Compound & Case & Theory & Remark & Result \\
\hline
borosilicate glass with four B to 15 Si (modelled as Si30B8O72) & one Ar atom, at one cell's lowest site, centred 3.02 Å from the nearest atom of the undisturbed glass, closest contact Ar to O 3.20 Å & rev-vdW-DF2 on r2SCAN+rVV10 geometries & not checked against measurements; the glass is a bond-switching model & ΔE$_{sol}$ (free gas → dissolved state, negative if exothermic) -0.21 eV \\
isolated system of one neutral carbon atom and one neutral cadmium atom & lowest state found, impact parameter b = 0, vs. E$_{cm}$ & scalar-relativistic Hartree-Fock & not checked against measurements & classical turning point at 1 eV 1.773 Å; classical turning point at 3 eV 1.624 Å; classical turning point at 10 eV 1.385 Å; classical turning point at 30 eV 1.111 Å; classical turning point at 100 eV 0.834 Å; classical turning point at 300 eV 0.626 Å \\
H:Si$_{0.5}$Ge$_{0.5}$(100)-(2×1) with both atoms of every dimer singly H-terminated & F atom (in C4F6; bonded to C; F-C 1.34 Å; one of 3 alike) of reacted hexafluorobutadiene (inserted into a surface Ge-Si bond), surface coverage 0.82 nm⁻² & r2SCAN ΔSCF on r2SCAN+rVV10 geometries & not checked against measurements; one random arrangement of the alloy; other products may be lower & F 1s core-level shift relative to F bonded to C in gas-phase C$_4$F$_6$ (heavy-atom neighbor at 1.35 Å) -1.72 eV; initial-state part of the F 1s shift (relative to F bonded to C in gaseous C4F6, 1.35 Å from its heavy neighbour) -0.07 eV; final-state (screening) part of the F 1s shift (relative to F bonded to C in gaseous C4F6, 1.35 Å from its heavy neighbour) -1.65 eV \\
the gas-phase reaction InH3 + HF → InH2F + H2 & - & ωB97M-V//PBE0-D3(BJ) & not checked against measurements & enthalpy of reaction at 298 K -64.6 kJ/mol; G(products) − G(reactants) at 298 K and 1 bar -62 kJ/mol; G(products) − G(reactants) at 500 K and 1 bar -61 kJ/mol; G(products) − G(reactants) at 700 K and 1 bar -61 kJ/mol \\